Computed values

## porous methylated silica glass (SiCOH) containing two CH3 groups per three Si (modeled by Si₂₇C₁₈O₄₅H₅₄), one N2 molecule, at one cell's bottleneck, centred 2.7 Å from the nearest atom of the undisturbed glass, closest contact N to H 2.87 Å
rev-vdW-DF2 on r2SCAN+rVV10 geometries results
remark: not checked against measurements; the glass is a bond-switching model; the top is approximate, as no saddle converged
bottleneck energy of the easiest permeation path through the glass, relative to the permeant in vacuum: -0.14 eV
diffusion activation energy ED (maximum along the most favourable pathway through the glass, measured from the most stable site): 0.07 eV

## bond-switching model of amorphous SiO₂ at normal density, one Kr atom, at one cell's bottleneck, in a ring of 7 Si and 7 O atoms, centred 2.3 Å from the nearest atom of the undisturbed glass, closest contact Kr to O 2.68 Å
r2SCAN on r2SCAN+rVV10 geometries results
remark: the same calculation in r2SCAN+rVV10 missed its lab check on average over such films; the glass is a bond-switching model
bottleneck energy of the easiest permeation path through the glass, relative to the permeant in vacuum: 1.79 eV
diffusion activation energy ED (maximum along the most favourable pathway through the glass, measured from the most stable site): 1.65 eV

## TiO₂ in non-crystalline form, one H2 molecule, at one cell's bottleneck, in a ring of 5 Ti and 5 O atoms, centred 1.83 Å from the nearest atom of the undisturbed glass, closest contact H to O 1.97 Å
r2SCAN on r2SCAN+rVV10 geometries results
remark: not checked against measurements; a learned potential made the glass; for the intact gas, which may also react with the glass
bottleneck energy of the easiest permeation path through the glass, relative to the permeant in vacuum: 1.69 eV
diffusion activation energy ED (maximum along the most favourable pathway through the glass, measured from the most stable site): 1.37 eV

## borophosphosilicate glass with a 3:2:14 molar ratio of boron to phosphorus to silicon (model composition Si₂₈B₆P₄O₇₅), one CO molecule, at one cell's bottleneck, in a ring of 5 Si, 1 B, 1 P and 7 O atoms, centred 2.03 Å from the nearest atom of the undisturbed glass, closest contact C to O 2.41 Å
PBE0-D3(BJ) on r2SCAN+rVV10 geometries results
remark: not checked against measurements; the glass is a bond-switching model
bottleneck energy of the easiest permeation path through the glass, relative to the permeant in vacuum: 0.80 eV
diffusion activation energy ED (maximum along the most favourable pathway through the glass, measured from the most stable site): 1.03 eV

## HfSiO₄ in non-crystalline form, one triplet O2 molecule, at one cell's bottleneck, in a ring of 3 Hf, 4 Si and 7 O atoms, centred 1.56 Å from the nearest atom of the undisturbed glass, closest contact O to O 2.44 Å
r2SCAN on r2SCAN+rVV10 geometries results
remark: not checked against measurements; a learned potential made the glass; the search can miss sites where the gas takes an electron or reacts
bottleneck energy of the easiest permeation path through the glass, relative to the permeant in vacuum: 1.71 eV
diffusion activation energy ED (maximum along the most favourable pathway through the glass, measured from the most stable site): 1.80 eV

## a-BN with sp² hybridization, one Xe atom, at one cell's bottleneck, in a ring of 7 B and 7 N atoms, centred 1.55 Å from the nearest atom of the undisturbed glass, closest contact Xe to B 2.44 Å
rev-vdW-DF2 on r2SCAN+rVV10 geometries results
remark: not checked against measurements; the glass is a bond-switching model; bonds of the glass change
bottleneck energy of the easiest permeation path through the glass, relative to the permeant in vacuum: 5.97 eV
diffusion activation energy ED (maximum along the most favourable pathway through the glass, measured from the most stable site): 6.14 eV

## organosilicate glass (SiCOH) with one methyl group to each Si (modelled as Si22C22O33H66), one HF molecule, at one cell's bottleneck, centred 1.59 Å from the nearest atom of the undisturbed glass, closest contact H to H 1.98 Å
r2SCAN on r2SCAN+rVV10 geometries results
remark: not checked against measurements; the glass is a bond-switching model
bottleneck energy of the easiest permeation path through the glass, relative to the permeant in vacuum: 0.09 eV
diffusion activation energy ED (maximum along the most favourable pathway through the glass, measured from the most stable site): 0.49 eV

## hydrogenated amorphous silicon carbide (SiC:H) with 42% H (modelled as Si40C44H60), one triplet O2 molecule, at one cell's bottleneck, centred 1.66 Å from the nearest atom of the undisturbed glass, closest contact O to H 1.99 Å
rev-vdW-DF2 on r2SCAN+rVV10 geometries results
remark: not checked against measurements; the glass is a bond-switching model; the search can miss sites where the gas takes an electron or reacts
bottleneck energy of the easiest permeation path through the glass, relative to the permeant in vacuum: 0.90 eV
diffusion activation energy ED (maximum along the most favourable pathway through the glass, measured from the most stable site): 0.98 eV

## SiN:H (amorphous, H content 20 at.%, model Si₄₄N₆₂H₂₆), one CO molecule, at one cell's bottleneck, in a ring of 9 Si and 9 N atoms, centred 1.26 Å from the nearest atom of the undisturbed glass, closest contact O to H 2.07 Å
PBE0-D3(BJ) on r2SCAN+rVV10 geometries results
remark: not checked against measurements; the glass is a bond-switching model; for the intact gas, which may also react with the glass
bottleneck energy of the easiest permeation path through the glass, relative to the permeant in vacuum: 1.75 eV
diffusion activation energy ED (maximum along the most favourable pathway through the glass, measured from the most stable site): 1.83 eV

## amorphous SiOCN (hydrogen content 11 at.%, cell composition Si₄₀O₄₀N₁₈C₁₀H₁₄), one HCl molecule, at one cell's bottleneck, in a ring of 9 Si, 2 C, 4 N and 3 O atoms, centred 1.8 Å from the nearest atom of the undisturbed glass, closest contact H to H 1.91 Å
r2SCAN on r2SCAN+rVV10 geometries results
remark: not checked against measurements; the glass is a bond-switching model; for the intact gas, which may also react with the glass
bottleneck energy of the easiest permeation path through the glass, relative to the permeant in vacuum: 1.37 eV
diffusion activation energy ED (maximum along the most favourable pathway through the glass, measured from the most stable site): 1.67 eV

## amorphous SiBCN (hydrogen content 8 at.%, cell composition Si₂₈B₂₄N₅₄C₈H₁₀), one CH4 molecule, at one cell's bottleneck, in a ring of 8 Si, 3 B and 11 N atoms, centred 1.61 Å from the nearest atom of the undisturbed glass, closest contact H to H 1.89 Å
r2SCAN+rVV10 results
remark: not checked against measurements; the glass is a bond-switching model; for the intact gas, which may also react with the glass
bottleneck energy of the easiest permeation path through the glass, relative to the permeant in vacuum: 1.95 eV
zero-point energy correction to the permeation barrier: 0.15 eV

## Al₂O₃ in non-crystalline form, one H2 molecule, at one cell's bottleneck, in a ring of 4 Al and 4 O atoms, centred 1.88 Å from the nearest atom of the undisturbed glass, closest contact H to O 1.99 Å
r2SCAN on r2SCAN+rVV10 geometries results
remark: not checked against measurements; a learned potential made the glass
bottleneck energy of the easiest permeation path through the glass, relative to the permeant in vacuum: 2.14 eV
diffusion activation energy ED (maximum along the most favourable pathway through the glass, measured from the most stable site): 1.84 eV

## organosilicate glass (SiCOH) with one methyl group to three Si (modelled as Si30C10O55H30), one CO molecule, at one cell's bottleneck, centred 1.78 Å from the nearest atom of the undisturbed glass, closest contact O to H 2.46 Å
rev-vdW-DF2 on r2SCAN+rVV10 geometries results
remark: not checked against measurements; the glass is a bond-switching model; the gas only turns or shifts at the saddle; the top is approximate, as no saddle converged
bottleneck energy of the easiest permeation path through the glass, relative to the permeant in vacuum: 0.05 eV
diffusion activation energy ED (maximum along the most favourable pathway through the glass, measured from the most stable site): 0.26 eV

## AlN in non-crystalline form, one Kr atom
r2SCAN on r2SCAN+rVV10 geometries results
remark: not checked against measurements; a learned potential made the glass; in some cells a lower path may be missing, or the gas only turns or shifts at the saddle
permeation energy barrier ΔE_perm (top of the easiest pathway through the glass, with the free gas as zero), median value for 5 cells: 9.42 eV
energy barrier for diffusion along the easiest path through the glass (highest point minus lowest-energy site, median of 5 supercells): 5.62 eV

## H-free amorphous silicon oxycarbide with 9 at.% C (Si₄₂C₁₀O₆₄ model), one Cl2 molecule
rev-vdW-DF2 on r2SCAN+rVV10 geometries results
remark: not checked against measurements; the glass is a bond-switching model; for the intact gas, which may also react with the glass; may be too low, as a cell with no path isn't counted; in some cells the top is approximate, as no saddle converged
permeation energy barrier ΔE_perm (top of the easiest pathway through the glass, with the free gas as zero), median value for 4 cells: 0.96 eV
energy barrier for diffusion along the easiest path through the glass (highest point minus lowest-energy site, median of 4 supercells): 1.56 eV

## hydrogenated amorphous silicon carbonitride (SiCN:H) with 21% H (modelled as Si46N32C26H28), one Ar atom, at one cell's bottleneck, in a ring of 8 Si, 4 C and 4 N atoms, centred 1.57 Å from the nearest atom of the undisturbed glass, closest contact Ar to H 2.12 Å
PBE0-D3(BJ) on r2SCAN+rVV10 geometries results
remark: not checked against measurements; the glass is a bond-switching model
bottleneck energy of the easiest permeation path through the glass, relative to the permeant in vacuum: 1.84 eV
diffusion activation energy ED (maximum along the most favourable pathway through the glass, measured from the most stable site): 2.11 eV

## Si₂N₂O in non-crystalline form, one triplet O2 molecule, at one cell's bottleneck, centred 1.92 Å from the nearest atom of the undisturbed glass, closest contact O to Si 1.99 Å
rev-vdW-DF2 on r2SCAN+rVV10 geometries results
remark: not checked against measurements; a learned potential made the glass; the search can miss sites where the gas takes an electron or reacts; for the intact gas, which may also react with the glass; the gas reacts beyond the saddle; the gas is partly an ion, which semilocal DFT favours; some of the gas's spin passes to the glass
bottleneck energy of the easiest permeation path through the glass, relative to the permeant in vacuum: 2.39 eV
diffusion activation energy ED (maximum along the most favourable pathway through the glass, measured from the most stable site): 2.71 eV

## PSG with a cation fraction P/(P + Si) of 1/9 (model Si₃₂P₄O₇₄), one H2 molecule
PBE0-D3(BJ) on r2SCAN+rVV10 geometries results
remark: not checked against measurements; the glass is a bond-switching model
permeation energy barrier ΔE_perm (top of the easiest pathway through the glass, with the free gas as zero), median value for 5 cells: 0.33 eV
energy barrier for diffusion along the easiest path through the glass (highest point minus lowest-energy site, median of 5 supercells): 0.48 eV

## HfO₂ in non-crystalline form, one Ne atom, at one cell's bottleneck, in a ring of 4 Hf and 4 O atoms, centred 1.47 Å from the nearest atom of the undisturbed glass, closest contact Ne to O 2.12 Å
r2SCAN+rVV10 results
remark: not checked against measurements; a learned potential made the glass; bonds of the glass change
bottleneck energy of the easiest permeation path through the glass, relative to the permeant in vacuum: 2.88 eV
diffusion activation energy ED (maximum along the most favourable pathway through the glass, measured from the most stable site): 2.84 eV
zero-point energy correction to the permeation barrier: 0.05 eV

## amorphous SiO₂ network averaging 1/6 OH group per Si atom (model stoichiometry Si₃₆O₇₅H₆), one Kr atom, at one cell's bottleneck, in a ring of 7 Si and 7 O atoms, centred 2.16 Å from the nearest atom of the undisturbed glass, closest contact Kr to O 2.75 Å
r2SCAN on r2SCAN+rVV10 geometries results
remark: not checked against measurements; the glass is a bond-switching model
bottleneck energy of the easiest permeation path through the glass, relative to the permeant in vacuum: 1.62 eV
diffusion activation energy ED (maximum along the most favourable pathway through the glass, measured from the most stable site): 1.73 eV

## organosilicate glass (SiCOH) with CH2 as a quarter of its bridges (modelled as Si32C16O48H32), one He atom, at one cell's bottleneck, in a ring of 8 Si, 2 C and 6 O atoms, centred 1.22 Å from the nearest atom of the undisturbed glass, closest contact He to H 2.13 Å
PBE0-D3(BJ) on r2SCAN+rVV10 geometries results
remark: not checked against measurements; the glass is a bond-switching model
bottleneck energy of the easiest permeation path through the glass, relative to the permeant in vacuum: 0.19 eV
diffusion activation energy ED (maximum along the most favourable pathway through the glass, measured from the most stable site): 0.24 eV

## amorphous Nb2O5, one H2 molecule
rev-vdW-DF2 on r2SCAN+rVV10 geometries results
remark: not checked against measurements; a learned potential made the glass
permeation energy barrier ΔE_perm (top of the easiest pathway through the glass, with the free gas as zero), median value for 5 cells: 0.77 eV
energy barrier for diffusion along the easiest path through the glass (highest point minus lowest-energy site, median of 5 supercells): 0.87 eV

## Si₄O₅N₂ in non-crystalline form, one Ne atom, at one cell's bottleneck, in a ring of 6 Si, 3 N and 3 O atoms, centred 2.05 Å from the nearest atom of the undisturbed glass, closest contact Ne to O 2.38 Å
PBE0-D3(BJ) on r2SCAN+rVV10 geometries results
remark: not checked against measurements; a learned potential made the glass; the top is approximate, as no saddle converged
bottleneck energy of the easiest permeation path through the glass, relative to the permeant in vacuum: 0.64 eV
diffusion activation energy ED (maximum along the most favourable pathway through the glass, measured from the most stable site): 0.74 eV

## FSG (SiOF) with 7 at.% F (modeled as Si₃₆F₈O₆₈), one Cl2 molecule, at one cell's bottleneck, in a ring of 9 Si and 9 O atoms, centred 2.36 Å from the nearest atom of the undisturbed glass, closest contact Cl to O 2.72 Å
r2SCAN+rVV10 results
remark: not checked against measurements; the glass is a bond-switching model
bottleneck energy of the easiest permeation path through the glass, relative to the permeant in vacuum: 0.90 eV
diffusion activation energy ED (maximum along the most favourable pathway through the glass, measured from the most stable site): 1.39 eV
zero-point energy correction to the permeation barrier: 0.04 eV

## a-SiCN:H (39 at.% H, Si₃₆N₂₂C₂₈H₅₄), one He atom, at one cell's bottleneck, centred 2.11 Å from the nearest atom of the undisturbed glass, closest contact He to H 2.24 Å
rev-vdW-DF2 on r2SCAN+rVV10 geometries results
remark: not checked against measurements; the glass is a bond-switching model
bottleneck energy of the easiest permeation path through the glass, relative to the permeant in vacuum: 0.05 eV
diffusion activation energy ED (maximum along the most favourable pathway through the glass, measured from the most stable site): 0.10 eV